Calculated properties

Calculations on Y<sub>3</sub>Ni<sub>6</sub>Ge<sub>2</sub> in Im-3m, cubic with r2SCAN meta-GGA yield a magnetization M of 0.00 Bohr magnetons per atom.
Calculations on Sr3Al2O6 in C2/m with r2SCAN meta-GGA yield a G of 21 GPa and a modulus of elasticity in tension of 54 GPa.